First-principles data

revPBE+D3(BJ) run on SrF2 (space group Pnma), +1.2% shear strain between [001] and [010] finished: E_strain = 0.067 meV per atom, τ_shear = 0.099 GPa
PBE run on palladium selenide PdSe2 (space group P6_3/mmc), at 3 GPa (remark: doubtful: it includes the strain energy of another functional's geometry) finished: relative enthalpy (1T phase taken as zero) = 251.5 meV per atom